{"formula": "monoclinic HfO2", "sg": "P21/c", "case": "interstitial C, charge +3, spin 1/2, about C1 symmetry, nucleus: Hf with 7 O at 2.01 to 2.33 Å, 4.52 Å from the atom with the most spin", "xc": "HSE06", "remark": "this charge is never the stable one; the isotropic part lacks core polarization", "isotropic ¹⁷⁷Hf hyperfine coupling a [MHz]": 12.2, "axial ¹⁷⁷Hf hyperfine coupling b (A∥ = a + 2b) [MHz]": 0.95}